Simulation summary

compound & symmetry & system & functional & remark & binding energy E$_b$ between the vacancy and the F interstitial (zero-point vibrations omitted, positive if binding is favourable) [eV] & energy released when the vacancy captures an interstitial F atom (positive if exothermic, with r²SCAN zero-point correction) [eV] \\
\hline
NiSi2 & Fm-3m & F trapped at a vacancy of Ni, F next to 2 Si, one Si atom moved from its own site to a site of Ni & RPBE on rescaled r²SCAN geometries & not checked against measurements & 0.81 & 0.79 \\
Ti2AlN & P63/mmc & F trapped at a vacancy of Al, F next to 3 Ti & RPBE on rescaled r²SCAN geometries & not checked against measurements & 1.93 & 1.91 \\